Formula  Symmetry  System  Theory  Remark  Surface energy γ [J/m^2]  experiment
La1 P2 Pt2 Sr1 (112̄0)  P3̄m1  t_film = 8.3 Å  r²SCAN+SOC  doubtful: it includes the strain energy of another functional's geometry  1.24  -
WRu3  I4/mmm  (100) surface, 5.7 Å film  optB88-vdW  doubtful: it includes the strain energy of another functional's geometry  3.29  -
Cl1 O2 Sb1 Sr1 (010)  P2₁/m  t_film = 12.5 Å  DFT-PBEsol  -  0.45  -
Te1 Zn1 (112̄0)  P6₄22  t_film = 7.1 Å  DFT-PBEsol  -  0.36  Te1 Zn1 (F-43m): surface energy 0.56 J/m² ((110) face, fracture energy, fracture experiments)